Computed values

r2SCAN run on Sc2Pd3Pt [#166] finished: density of states within about 0.2 eV of the Fermi energy = 0.683 states/eV per atom
HSE06 run on In4HgSeTe2 [#10] (remark: doubtful: differences from other cells or methods may come from unequal k-meshes, smearings or other settings) finished: density of states within about 0.2 eV of the Fermi energy = 0.331 states/eV per atom
M06-SX run on Hf2Si [#140], +2% uniaxial strain along [110] finished: density of states within about 0.2 eV of the Fermi energy = 0.155 states/eV per atom, energy relative to the unstrained structure = 5.593 meV per atom, σ (uniaxial, tension positive) = 5.053 GPa
HSE06 run on Ca2Sn2SbP [#99] finished: density of states within about 0.2 eV of the Fermi energy = 0.215 states/eV per atom